{"compound": "perovskite calcium hafnium sulfide", "system": "F substituting for S, growth environment most conducive to this defect, lattice site 4c (0.47, 0.25, 0.62)", "method": "r2SCAN with HSE06 band edges", "defect formation energy at mid-gap [eV]": 0.21}
{"compound": "Al2BaTe4", "space_group": "P4/nbm, #125", "system": "K substituting for Ba, Δμ at the growth limit of lowest defect ΔHf", "method": "r2SCAN+rVV10 with HSE06 band edges", "remark": "further charges may be stable", "defect formation energy at mid-gap [eV]": -0.10}
{"compound": "chalcopyrite cadmium silicon diarsenide", "system": "As-on-Cd antisite defect, Δμ at the growth limit of lowest defect ΔHf", "method": "r2SCAN with HSE06 band edges", "defect formation energy at mid-gap [eV]": 1.61}
{"compound": "sodium monosilicide", "space_group": "C2/c, #15", "system": "B substituting for Si, 8f site at (0.1, 0.46, 0.86), most favorable growth conditions for the defect", "method": "r2SCAN with HSE06 band edges", "defect formation energy at mid-gap [eV]": 1.84}
{"compound": "CuGaSeS", "space_group": "I212121", "system": "Si on Ga's site, in the growth that favours it most", "method": "r2SCAN with HSE06 band edges", "defect formation energy at mid-gap [eV]": 0.67}
{"compound": "AlBa2Se5Y", "space_group": "P-1, #2", "system": "Ba-on-Y antisite defect, Δμ at the growth limit of lowest defect ΔHf", "method": "r2SCAN+rVV10 with HSE06 band edges", "defect formation energy at mid-gap [eV]": 0.70}
{"compound": "Cu2Se3Ti", "space_group": "C2/m, #12", "system": "Br substituting for Se, 4i site at (0.09, 0, 0.84), under the growth conditions most favorable for the defect", "method": "r2SCAN with HSE06 band edges", "remark": "further charges may be stable", "defect formation energy at mid-gap [eV]": 0.61}
{"compound": "monoclinic yttrium sesquioxide", "system": "S substituting for O, 2a site, fractional coordinates 0, 0, 0, growth limit where the defect forms most readily", "method": "r2SCAN with HSE06 band edges", "remark": "further charges may be stable", "defect formation energy at mid-gap [eV]": 1.24}
{"compound": "titanite-type CaGe2O5", "space_group": "C2/c", "system": "N on O's site, site 8f at 0.19 0.44 0.93, in the growth that favours it most", "method": "r2SCAN with HSE06 band edges", "defect formation energy at mid-gap [eV]": 2.90}
{"compound": "fergusonite lutetium orthotantalate", "space_group": "C2/c, #15", "system": "O vacancy, 8f site at (0.25, 0.47, 0.22), most favorable growth conditions for the defect", "method": "r2SCAN with HSE06 band edges", "defect formation energy at mid-gap [eV]": 0.09}
{"compound": "half-Heusler BiCoZr", "system": "Sb substituting for Bi, Δμ at the growth limit of lowest defect ΔHf", "method": "r2SCAN with HSE06 band edges", "defect formation energy at mid-gap [eV]": -0.06}
{"compound": "rutile magnesium difluoride", "space_group": "P42/mnm, #136", "system": "H interstitial, Δμ at the growth limit of lowest defect ΔHf", "method": "r2SCAN with HSE06 band edges", "remark": "further charges may be stable", "defect formation energy at mid-gap [eV]": 1.92}
{"compound": "AlCuMg2Se4", "space_group": "I-42m, #121", "system": "Se vacancy, Δμ at the growth limit of lowest defect ΔHf", "method": "r2SCAN with HSE06 band edges", "defect formation energy at mid-gap [eV]": 3.13}
{"compound": "CaCuSe2TeY", "space_group": "Cmcm, #63", "system": "F substituting for Se, Δμ at the growth limit of lowest defect ΔHf", "method": "r2SCAN+rVV10 with HSE06 band edges", "defect formation energy at mid-gap [eV]": 1.90}
{"compound": "tetragonal lead(II) tellurite", "system": "F substituting for O, 4a site, fractional coordinates 0.12, 0.48, 0.6, growth limit where the defect forms most readily", "method": "r2SCAN with HSE06 band edges", "defect formation energy at mid-gap [eV]": 0.10}
{"compound": "cerussite (lead(II) carbonate)", "space_group": "Pnma, #62", "system": "Pb interstitial, Δμ at the growth limit of lowest defect ΔHf", "method": "r2SCAN with HSE06 band edges", "remark": "further charges may be stable", "defect formation energy at mid-gap [eV]": 1.96}
{"compound": "yttrium molybdate", "space_group": "P-421m, #113", "system": "O vacancy, 8f site at (0.04, 0.81, 0.1), most favorable growth conditions for the defect", "method": "r2SCAN with HSE06 band edges", "remark": "further charges may be stable", "defect formation energy at mid-gap [eV]": 0.57}
{"compound": "magnesium orthotellurate", "space_group": "R-3, #148", "system": "O vacancy, 18f site at (0.03, 0.2, 0.4), most favorable growth conditions for the defect", "method": "r2SCAN with HSE06 band edges", "remark": "further charges may be stable", "defect formation energy at mid-gap [eV]": 1.96}
{"compound": "orthorhombic beryllium silicon nitride", "system": "C substituting for N, 4a site, fractional coordinates 0.08, 0.62, 0.37, growth limit where the defect forms most readily", "method": "r2SCAN with HSE06 band edges", "defect formation energy at mid-gap [eV]": 1.52}
{"compound": "AlBaGaTe4", "space_group": "P4/nbm, #125", "system": "K substituting for Ba, Δμ at the growth limit of lowest defect ΔHf", "method": "r2SCAN+rVV10 with HSE06 band edges", "defect formation energy at mid-gap [eV]": 0.21}
{"compound": "sulvanite-type copper tantalum telluride", "system": "Fe substituting for Ta, Δμ at the growth limit of lowest defect ΔHf", "method": "r2SCAN+rVV10 with HSE06 band edges", "defect formation energy at mid-gap [eV]": 0.35}
{"compound": "CdHg2S4Zn", "space_group": "I-42m, #121", "system": "Cr substituting for Zn, Δμ at the growth limit of lowest defect ΔHf", "method": "r2SCAN with HSE06 band edges", "remark": "further charges may be stable", "defect formation energy at mid-gap [eV]": 0.89}
{"compound": "AsCuGa2S2", "space_group": "I-4m2, #119", "system": "Ga vacancy, Δμ at the growth limit of lowest defect ΔHf", "method": "r2SCAN with HSE06 band edges", "defect formation energy at mid-gap [eV]": 2.46}
{"compound": "MgPSeS2", "space_group": "C2/m", "system": "F on S's site, in the growth that favours it most", "method": "r2SCAN+rVV10 with HSE06 band edges", "defect formation energy at mid-gap [eV]": 1.06}